First-principles data

Task: estimate the PBEsol result for Al4As3Sb [R3m].
Answer: hole mass (harmonic mean over directions) 0.250 m_e

Task: estimate the PET-MAD-S 1.6 (machine-learned potential) result for rhombohedral Al2 As1 Ga3 P4 [R3m].
Answer: bulk modulus 76 GPa

Q: What does HSE06 give for rhombohedral Ca1 Ge2 O6 Zn1 [R-3]?
A: The calculated smallest direct gap is 5.265 eV, the hole mass (harmonic mean over directions) is 1.972 m_e, the shear modulus (Hill average) is 62.13 GPa, the Young's modulus (Hill average) is 159.5 GPa, the elastic constant C11 is 307.4 GPa and the elastic constant C12 is 108.8 GPa.

Q: What does HSE06 give for Y2ScAlN4 [Cmmm]?
A: The calculated smallest direct gap is 1.454 eV.

Q: What does AM05 give for hexagonal Pd1 Se1 [P63/mmc]?
A: The density of states within about 0.2 eV of the Fermi level is 0.495 states/eV per atom and the mean Fermi velocity is 4.502 10⁵ m/s.

Task: estimate the rev-vdW-DF2 result for rhombohedral Ba1 Br1 Sb1 Sr1 [R3m].
Answer: bulk modulus 24 GPa

Q: What does HSE06 give for tetragonal Au3 Cu1 S2 [I41/amd]?
A: The calculated smallest direct gap is 1.156 eV and the hole mass (harmonic mean over directions) is 0.220 m_e.

Q: What does PBEsol give for rhombohedral H6 Mo1 Ni1 [R-3m]?
A: The bulk modulus is 165 GPa.

Task: estimate the DD-r²SCANH result for ScInAl2N4 [Cmmm] (at 3 GPa).
Answer: calculated band gap 3.7 eV

Q: What does HSE06+D3 give for COSe [R3m]?
A: The lowest optical phonon at the zone centre (negative if imaginary) is 76.73 cm⁻¹.

Q: What does PBEsol give for CeNiAs2 [P4/nmm]?
A: The volume is 18 Å³ per atom.

Task: estimate the r²SCAN result for monoclinic As2 Cs1 O7 V1 [C2] ((010) biaxial strain, ε = +3%).
Answer: magnetic moment 0.2 μB per atom

Task: estimate the r²SCAN result for triclinic N1 O1 Ti10 [P-1].
Answer: lattice constant a 5.113 Å, lattice constant b 5.580 Å, lattice constant c 7.576 Å, density 4.707 g/cm³, mean distance to the nearest neighbour 2.066 Å and shortest distance from Ti to its first shell of neighbours 2.044 Å

Task: estimate the HSE06 result for L10 AuCu [P4/mmm] (+0.8% axial strain in the [110] direction).
Answer: calculated band gap 0.0 eV

Task: estimate the SG4 result for tetragonal Ru1 Zn2 Zr3 [I4/mmm] (I4/mmm configuration, 56% heteroatomic pairs) (remark: doubtful: it includes the strain energy of another functional's geometry).
Answer: energy relative to the P4/mmm order 28.47 meV/atom

Q: What does TASK give for Cl [Cmce] (at 6 GPa)?
A: The electron effective mass is 9.13 electron masses.